Q: What does RPBE give for a neutral Hg-site vacancy (site 3 of 3) in monoclinic ordered Cd0.4Hg0.6Se0.4Te0.6 (space group Cm) (vs. pure elements, 30 atoms/cell) (remark: doubtful: it includes the strain energy of another functional's geometry)?
A: The formation energy is 1.54 eV.